crystal	case	functional	remark	⟨Z*aa⟩ of Bi [e]	average Born effective charge of Bi along the b axis [e]	⟨Z*cc⟩ of Bi [e]	⟨Z*aa⟩ of Ti [e]	average Born effective charge of Ti along the b axis [e]	⟨Z*cc⟩ of Ti [e]
perovskite SrTiO₃ with 1 Bi and 1 Na both substituting for Sr per 8 formula units	lowest-energy configuration found, zero stress, space group P1, pseudocubic axes with a ≤ b ≤ c	PBEsol on r2SCAN+rVV10 geometries	not checked against measurements; functionals give different space groups	4.96	4.61	4.22	7.00	6.86	6.25